First-principles data

Rb2CrCl5 (I4mm) | r2SCAN+rVV10 | maximum atomic magnetic moment μ$_{max}$ 2.58 μ_B | saturation magnetization 0.15 T | ferromagnetic stabilization energy relative to the lowest competing magnetic order 0.0 meV per magnetic atom
Ge$_{2}$AsP$_{3}$ (Pnma) | r2SCAN | E$_{f}$ -0.01 eV/atom